{"formula": "HfZrVTe6", "sg": "Cm", "xc": "r2SCAN+D3(BJ)", "remark": "doubtful: it includes the strain energy of another functional's geometry", "energy relative to the composition-weighted average of Zr2VTe6 and Hf2VTe6 in their C2/m forms [meV/atom]": -30.39}